- MnRuI6 (C2/m): r2SCAN+rVV10 mean I-site bond distance (CN = 2) 2.782 Å
- SrHOI (C2/m): r2SCAN mean I-site bond distance (CN = 2) 3.107 Å